crystal  symmetry  case  method  remark  result
Ta2N  P-31m  (10-10) surface, ending in half a plane of Ta2N over Ta2N  DFT (r2SCAN)  -  directionally averaged tensile surface stress 0.9 N/m
InGaAs₂  I4̄2d  nickel on the gallium site, at the allowed chemical potentials that minimize its formation energy  r²SCAN+rVV10 with HSE06 band edges  -  formation energy at the VBM for charge state +2 2.02 eV; formation energy at the VBM for charge state +1 1.44 eV; formation energy at the VBM for charge state 0 1.42 eV; formation energy at the VBM for charge state -1 1.85 eV; formation energy at the VBM for charge state -2 3.04 eV
C9H6CrO3  P21/m  Cr vacancy  hybrid DFT (HSE06)  -  (0/1−) level relative to the valence band maximum 1.33 eV; (0/1−) level's depth below the conduction band minimum 2.85 eV; (1−/2−) level relative to the valence band maximum 3.61 eV; (1−/2−) level's depth below the conduction band minimum 0.56 eV
(111)-oriented Mg₆Ir surface  Cmcm  top layer Mg, then Mg, Mg, Mg and Ir  DFT (r2SCAN)  -  surface formation energy 0.9 J/m2
t-ZrO₂  -  lanthanum on the zirconium site  r²SCAN with HSE06 band edges  -  no-phonon line energy for electron trapping by the defect in charge state 0 4.77 eV; relaxation energy for electron capture in charge state 0 1.43 eV; mean phonon energy Eph for capture of an electron by the 0 charge state 56 meV; lower limit of the Huang-Rhys parameter for electron capture at q = 0 25.4; classical barrier for nonradiative electron capture in the 0 charge state 1.96 eV; emission maximum assuming radiative electron capture by a center of charge 0 3.35 eV
(110)-oriented Zr₂CuSi₄ surface  Cmcm  top layer Zr, then Si, Si and Cu  DFT (r2SCAN)  -  perpendicular relaxation of the outermost zirconium atoms away from the slab's central plane -0.18 angstrom
YZn3P3  P63/mmc  neutral P vacancy, site 2d at 1/3 2/3 0.75, P-rich  DFT (r2SCAN)  -  defect formation enthalpy ΔHf 2.5 eV
IrP₂  P2₁/c  sulfur on the phosphorus site, 4e site, x = 0.34, y = 0.62, z = 0.13, in the growth limit that most favours the defect  r²SCAN with HSE06 band edges  further charges may be stable  formation energy at the VBM for charge state +1 -0.04 eV; formation energy at the VBM for charge state 0 1.10 eV
Ga₂TeS₂  Cc  tellurium-on-sulfur antisite defect, Wyckoff site 4a, (x, y, z) = (0.03, 0.41, 0.11), atomic chemical potentials minimizing the defect formation energy  r²SCAN+rVV10 with HSE06 band edges  -  formation energy with the Fermi level at midgap 0.09 eV
MgHgCd2Se4  I-42m  (110) surface, ending in MgHgSe2 over Cd2Se2 and, on the other side, ending in Cd2Se2 over MgHgSe2  r²SCAN+rVV10  -  mean specific surface energy 0.47 J/m2; mean surface stress (fxx + fyy)/2 (tension positive) 0.3 N/m
(010)-oriented CuPt₂S₄ surface  P2/m  top layer Pt, then 2 S  DFT (r2SCAN)  -  WF 5.3 eV
(101̄0)-oriented FeNi₃ surface  P6₃/mmc  top layer FeNi, then 2 Ni  DFT (r2SCAN)  -  directionally averaged tensile surface stress 1.3 N/m
(010)-oriented arsenopyrite-type RhSb₂ surface  -  top layer Sb, then Rh  DFT (r2SCAN)  -  surface formation energy 1.0 J/m2
GaF3  R-3c  Ce on Ga's site, in the growth that favours it most  r²SCAN with HSE06 band edges  -  formation energy at the VBM for charge state +1 -3.17 eV; formation energy at the VBM for charge state 0 1.66 eV
In3GaP4  P-43m  (110) surface, ending in P over 2 In and, on the other side, ending in InGaP2 over P  DFT (r2SCAN)  -  mean specific surface energy 0.73 J/m2; mean surface stress (fxx + fyy)/2 (tension positive) 0.4 N/m
cubic In₂O₃  -  arsenic interstitial  DD-RSH-CAM  -  (5+/3+) level relative to the valence band maximum 1.82 eV; (5+/3+) level's depth below the conduction band minimum 1.88 eV; (3+/2+) level relative to the valence band maximum 3.47 eV; (3+/2+) level's depth below the conduction band minimum 0.23 eV; (2+/1+) level relative to the valence band maximum 3.60 eV; (2+/1+) level's depth below the conduction band minimum 0.10 eV